SevenNet-0 (machine-learned potential) predicts that Li2NbSbO6 [R3] (R3 order with 77% unlike pairs) has an energy relative to the R3 order with 46% unlike pairs of -2.163 meV/atom.